{"formula": "GaN", "case": "substitutional Pt impurity at the Ga site (PtGa), defect conc. 1E20/cm³, zero charge, 3 unpaired e⁻, directional avg.", "xc": "r²SCAN + T-matrix and Boltzmann transport", "remark": "this method missed its lab check; leaves out scattering by the defect's spin or reorientation", "lattice thermal conductivity at 300 K (free paths limited by boundaries to 20 nm) [W/(m K)]": 16.9, "lattice thermal conductivity at 300 K (free paths limited by boundaries to 100 nm) [W/(m K)]": 36.2, "lattice thermal conductivity at 300 K (free paths limited by boundaries to 1000 nm) [W/(m K)]": 60.1}
{"formula": "ZnInGaO4", "sg": "R3m", "case": "substitutional Pt impurity at the Zn site (PtZn), orientationally averaged, ordered configuration, 1×10²⁰ cm⁻³ defects in the +2 charge state with 2 unpaired electrons each, without scattering by free carriers", "xc": "r²SCAN + T-matrix and Boltzmann transport", "remark": "this method missed its lab check on dopants that give free carriers; leaves out scattering by the defect's spin or reorientation; the real, disordered material conducts heat much less well", "lattice thermal conductivity at 300 K (with only the defect's mass change) [W/(m K)]": 18.9}
{"formula": "3C-SiC", "sg": "F-43m", "case": "Bi on C's site, charge +1, no free-carrier scattering", "xc": "r²SCAN + T-matrix and Boltzmann transport", "remark": "this method missed its lab check on dopants that give free carriers; the defect's scattering is probably a little low; rough, as it's largely extrapolated to long waves", "lattice thermal conductivity at 300 K (1e21 defects/cm³) [W/(m K)]": 38.4}
{"formula": "β-Si3N4", "case": "substitutional Li impurity at the Si site (LiSi), direction-averaged, q = -3, n_def = 1e20 cm⁻³, carrier-phonon scattering not included", "xc": "PBEsol (partly with r²SCAN force constants) + T-matrix and Boltzmann transport", "remark": "the same calculation in r2SCAN missed its lab check on dopants that give free carriers; the defect's scattering is probably a little low; this method makes the pure crystal's conductivity far too high", "lattice thermal conductivity at 300 K (free paths limited by boundaries to 20 nm) [W/(m K)]": 16.3, "lattice thermal conductivity at 300 K (free paths limited by boundaries to 100 nm) [W/(m K)]": 31.1, "lattice thermal conductivity at 300 K (free paths limited by boundaries to 1000 nm) [W/(m K)]": 56.2}
{"formula": "InN", "case": "vacant In lattice site, direction-averaged, q = -3, n_def = 1e20 cm⁻³, carrier-phonon scattering not included", "xc": "HSE06 (partly with r²SCAN force constants) + T-matrix and Boltzmann transport", "remark": "the same calculation in r2SCAN missed its lab check on dopants that give free carriers; the defect's scattering is probably a little low; a lower structure may have been missed; this charge state may not be the stable one", "lattice thermal conductivity at 300 K (free paths limited by boundaries to 20 nm) [W/(m K)]": 7.83, "lattice thermal conductivity at 300 K (free paths limited by boundaries to 100 nm) [W/(m K)]": 13.6, "lattice thermal conductivity at 300 K (free paths limited by boundaries to 1000 nm) [W/(m K)]": 21.8}
{"formula": "diamond (C)", "case": "Pt substitutional (PtC), q = -1, S = 3/2, without phonon–carrier scattering, n_def = 1×10²⁰ cm⁻³", "xc": "HSE06 (partly with r²SCAN force constants) + T-matrix and Boltzmann transport", "remark": "the same calculation in r2SCAN missed its lab check on dopants that give free carriers; leaves out scattering by the defect's spin or reorientation; from a small supercell, whose images affect the defect strongly", "lattice thermal conductivity at 300 K (free paths limited by boundaries to 20 nm) [W/(m K)]": 63.5, "lattice thermal conductivity at 300 K (free paths limited by boundaries to 100 nm) [W/(m K)]": 174, "lattice thermal conductivity at 300 K (free paths limited by boundaries to 1000 nm) [W/(m K)]": 330}
{"formula": "alpha-Ga2O3", "sg": "R-3c", "case": "substitutional Mg impurity at the Ga site (MgGa), direction-averaged, q = -1, n_def = 1e20 cm⁻³, carrier-phonon scattering not included", "xc": "PBEsol (partly with r²SCAN force constants) + T-matrix and Boltzmann transport", "remark": "the same calculation in r2SCAN missed its lab check on dopants that give free carriers", "lattice thermal conductivity at 300 K (with only the defect's mass change) [W/(m K)]": 14.9}
{"formula": "Si", "case": "Nb substitutional (NbSi), q = -1, S = 2/2, without phonon–carrier scattering, n_def = 1×10²⁰ cm⁻³", "xc": "HSE06 (partly with r²SCAN force constants) + T-matrix and Boltzmann transport", "remark": "the same calculation in r2SCAN missed its lab check on dopants that give free carriers; leaves out scattering by the defect's spin or reorientation; from a small supercell, whose images affect the defect strongly", "lattice thermal conductivity at 300 K (free paths limited by boundaries to 20 nm) [W/(m K)]": 12.7, "lattice thermal conductivity at 300 K (free paths limited by boundaries to 100 nm) [W/(m K)]": 23.3, "lattice thermal conductivity at 300 K (free paths limited by boundaries to 1000 nm) [W/(m K)]": 35.3}
{"formula": "GaP", "case": "H in an interstitial position (H_{i}), q = +1, defect density 1×10²⁰ cm⁻³, without phonon-carrier scattering", "xc": "HSE06 (partly with r²SCAN force constants) + T-matrix and Boltzmann transport", "remark": "the same calculation in r2SCAN missed its lab check on dopants that give free carriers; the defect's scattering is probably a little low; rough, as an atom is too loosely held to be harmonic", "lattice thermal conductivity at 300 K (with only the defect's force-constant change, as if it had no mass) [W/(m K)]": 36.4}
{"formula": "GaAs", "case": "F in an interstitial position (F_{i}), defect charge -1, carrier-phonon scattering not included", "xc": "r²SCAN + T-matrix and Boltzmann transport", "remark": "this method missed its lab check on dopants that give free carriers; the defect's scattering is probably a little low", "lattice thermal conductivity at 300 K (1e17 defects/cm³) [W/(m K)]": 42.5, "lattice thermal conductivity at 300 K (1e18 defects/cm³) [W/(m K)]": 41.7, "lattice thermal conductivity at 300 K (1e19 defects/cm³) [W/(m K)]": 37.6, "lattice thermal conductivity at 300 K (1e20 defects/cm³) [W/(m K)]": 24.1, "lattice thermal conductivity at 300 K (1e21 defects/cm³) [W/(m K)]": 9.44}
{"formula": "cubic BAs", "sg": "F-43m", "case": "interstitial F, charge -1, no free-carrier scattering", "xc": "PBEsol (partly with r²SCAN force constants) + T-matrix and Boltzmann transport", "remark": "the same calculation in r2SCAN missed its lab check on dopants that give free carriers", "lattice thermal conductivity at 300 K (1e17 defects/cm³) [W/(m K)]": 1250, "lattice thermal conductivity at 300 K (1e18 defects/cm³) [W/(m K)]": 1170, "lattice thermal conductivity at 300 K (1e19 defects/cm³) [W/(m K)]": 788, "lattice thermal conductivity at 300 K (1e20 defects/cm³) [W/(m K)]": 268, "lattice thermal conductivity at 300 K (1e21 defects/cm³) [W/(m K)]": 87.8}
{"formula": "AlN", "case": "H in an interstitial position (H_{i}), charge state -1, free-carrier scattering neglected, directionally averaged", "xc": "PBEsol (partly with r²SCAN force constants) + T-matrix and Boltzmann transport", "remark": "the same calculation in r2SCAN missed its lab check on dopants that give free carriers; the defect's scattering is probably a little low", "lattice thermal conductivity at 300 K (1e17 defects/cm³) [W/(m K)]": 313, "lattice thermal conductivity at 300 K (1e18 defects/cm³) [W/(m K)]": 311, "lattice thermal conductivity at 300 K (1e19 defects/cm³) [W/(m K)]": 302, "lattice thermal conductivity at 300 K (1e20 defects/cm³) [W/(m K)]": 239, "lattice thermal conductivity at 300 K (1e21 defects/cm³) [W/(m K)]": 111}
{"formula": "zinc-blende BP", "sg": "F-43m", "case": "Mg on B's site, charge -1, no free-carrier scattering, 1e20 defects/cm³", "xc": "r²SCAN + T-matrix and Boltzmann transport", "remark": "this method missed its lab check on dopants that give free carriers", "lattice thermal conductivity at 300 K (with only the defect's mass change) [W/(m K)]": 392, "lattice thermal conductivity at 300 K (with only the defect's force-constant change) [W/(m K)]": 178}
{"formula": "AlAs", "case": "substitutional O impurity at the As site (OAs), 1E20 defects/cm3 of charge -1, O relaxes away from the ideal site, phonon scattering by carriers not included", "xc": "r²SCAN + T-matrix and Boltzmann transport", "remark": "this method missed its lab check on dopants that give free carriers; the defect's scattering is probably a little low", "lattice thermal conductivity at 300 K (free paths limited by boundaries to 20 nm) [W/(m K)]": 6.31, "lattice thermal conductivity at 300 K (free paths limited by boundaries to 100 nm) [W/(m K)]": 12.2, "lattice thermal conductivity at 300 K (free paths limited by boundaries to 1000 nm) [W/(m K)]": 20.6}
{"formula": "Ge", "case": "Cr substitutional (CrGe), q = -1, 3 unpaired spins, without phonon-carrier scattering", "xc": "HSE06 (partly with r²SCAN force constants) + T-matrix and Boltzmann transport", "remark": "the same calculation in r2SCAN missed its lab check on dopants that give free carriers; leaves out scattering by the defect's spin or reorientation; from a small supercell, whose images affect the defect strongly", "lattice thermal conductivity at 300 K (1e17 defects/cm³) [W/(m K)]": 64.4, "lattice thermal conductivity at 300 K (1e18 defects/cm³) [W/(m K)]": 57.6, "lattice thermal conductivity at 300 K (1e19 defects/cm³) [W/(m K)]": 42.2, "lattice thermal conductivity at 300 K (1e20 defects/cm³) [W/(m K)]": 20.7, "lattice thermal conductivity at 300 K (1e21 defects/cm³) [W/(m K)]": 6.29}
{"formula": "baddeleyite-type HfO2", "case": "Ni in an interstitial position (Ni_{i}), 1 × 10²⁰ defects per cm³ in the +2 charge state, phonon-carrier scattering not included, axes chosen so that a < b < c", "xc": "HSE06 (partly with r²SCAN force constants) + T-matrix and Boltzmann transport", "remark": "the same calculation in r2SCAN missed its lab check on dopants that give free carriers; the defect's scattering is probably a little low; the host's anharmonic force constants fit less well than usual", "lattice thermal conductivity at 300 K (along a) [W/(m K)]": 11.7, "lattice thermal conductivity at 300 K (along b) [W/(m K)]": 12.4, "lattice thermal conductivity at 300 K (perpendicular to a and b) [W/(m K)]": 9.93}
{"formula": "zinc-blende GeSi", "sg": "F-43m", "case": "Ta on Si's site, ordered model, charge +1, Ta relaxed off the site, like an interstitial beside a vacancy, no free-carrier scattering", "xc": "PBEsol (partly with r²SCAN force constants) + T-matrix and Boltzmann transport", "remark": "the same calculation in r2SCAN missed its lab check on dopants that give free carriers; rough, as it's largely extrapolated to long waves; from a small supercell, whose images affect the defect strongly; the real, disordered material conducts heat much less well; the force constants are rough", "lattice thermal conductivity at 300 K (1e21 defects/cm³) [W/(m K)]": 8.63}
{"formula": "bixbyite In2O3", "sg": "Ia-3", "case": "substitutional N impurity at the O site (NO), neutral charge state with 1 unpaired electron", "xc": "PBEsol (partly with r²SCAN force constants) + T-matrix and Boltzmann transport", "remark": "the same calculation in r2SCAN missed its lab check; leaves out scattering by the defect's spin or reorientation", "lattice thermal conductivity at 300 K (1e17 defects/cm³) [W/(m K)]": 12.8, "lattice thermal conductivity at 300 K (1e18 defects/cm³) [W/(m K)]": 12.8, "lattice thermal conductivity at 300 K (1e19 defects/cm³) [W/(m K)]": 12.7, "lattice thermal conductivity at 300 K (1e20 defects/cm³) [W/(m K)]": 11.8, "lattice thermal conductivity at 300 K (1e21 defects/cm³) [W/(m K)]": 8.47}
{"formula": "zinc-blende InP", "sg": "F-43m", "case": "I on P's site, charge +2, no free-carrier scattering", "xc": "r²SCAN + T-matrix and Boltzmann transport", "remark": "this method missed its lab check on dopants that give free carriers; the defect's scattering is probably a little low", "lattice thermal conductivity at 300 K (1e17 defects/cm³) [W/(m K)]": 63.2, "lattice thermal conductivity at 300 K (1e18 defects/cm³) [W/(m K)]": 56.7, "lattice thermal conductivity at 300 K (1e19 defects/cm³) [W/(m K)]": 37.6, "lattice thermal conductivity at 300 K (1e20 defects/cm³) [W/(m K)]": 18.5, "lattice thermal conductivity at 300 K (1e21 defects/cm³) [W/(m K)]": 8.01}
{"formula": "ZnO", "case": "substitutional Be impurity at the Zn site (BeZn), direction-averaged, at a neutral defect density of 1e20 cm^-3", "xc": "r²SCAN + T-matrix and Boltzmann transport", "remark": "this method missed its lab check", "lattice thermal conductivity at 300 K (with only the defect's mass change) [W/(m K)]": 42.4, "lattice thermal conductivity at 300 K (with only the defect's force-constant change) [W/(m K)]": 41.3}
{"formula": "wurtzite BeO", "case": "substitutional Cr impurity at the Be site (CrBe), orientation-averaged, defect charge -1, spin moment 5 μB, concentration 1·10²⁰ cm⁻³, neglecting scattering by free electrons and holes", "xc": "HSE06 (partly with r²SCAN force constants) + T-matrix and Boltzmann transport", "remark": "the same calculation in r2SCAN missed its lab check on dopants that give free carriers; leaves out scattering by the defect's spin or reorientation", "lattice thermal conductivity at 300 K (with only the defect's mass change) [W/(m K)]": 207}
{"formula": "zinc blende BN", "case": "P in an interstitial position (P_{i}), q = +1, defect density 1×10²⁰ cm⁻³, without phonon-carrier scattering", "xc": "HSE06 (partly with r²SCAN force constants) + T-matrix and Boltzmann transport", "remark": "the same calculation in r2SCAN missed its lab check on dopants that give free carriers; the defect's scattering is probably a little low", "lattice thermal conductivity at 300 K (free paths limited by boundaries to 20 nm) [W/(m K)]": 50.1, "lattice thermal conductivity at 300 K (free paths limited by boundaries to 100 nm) [W/(m K)]": 104, "lattice thermal conductivity at 300 K (free paths limited by boundaries to 1000 nm) [W/(m K)]": 157}
{"formula": "rutile SnO2", "sg": "P42/mnm", "case": "H on O's site, charge +1, no free-carrier scattering, averaged over directions", "xc": "HSE06 (partly with r²SCAN force constants) + T-matrix and Boltzmann transport", "remark": "the same calculation in r2SCAN missed its lab check on dopants that give free carriers; the defect's scattering is probably a little low", "lattice thermal conductivity at 300 K (1e17 defects/cm³) [W/(m K)]": 47.7, "lattice thermal conductivity at 300 K (1e18 defects/cm³) [W/(m K)]": 47.2, "lattice thermal conductivity at 300 K (1e19 defects/cm³) [W/(m K)]": 44.0, "lattice thermal conductivity at 300 K (1e20 defects/cm³) [W/(m K)]": 31.2, "lattice thermal conductivity at 300 K (1e21 defects/cm³) [W/(m K)]": 12.8}
{"formula": "corundum (Al2O3)", "case": "substitutional Pt impurity at the Al site (PtAl), charge state +1, free-carrier scattering neglected, directionally averaged", "xc": "r²SCAN + T-matrix and Boltzmann transport", "remark": "this method missed its lab check on dopants that give free carriers; the defect's scattering is probably a little low", "lattice thermal conductivity at 300 K (1e17 defects/cm³) [W/(m K)]": 39.5, "lattice thermal conductivity at 300 K (1e18 defects/cm³) [W/(m K)]": 39.2, "lattice thermal conductivity at 300 K (1e19 defects/cm³) [W/(m K)]": 36.5, "lattice thermal conductivity at 300 K (1e20 defects/cm³) [W/(m K)]": 25.7, "lattice thermal conductivity at 300 K (1e21 defects/cm³) [W/(m K)]": 10.9}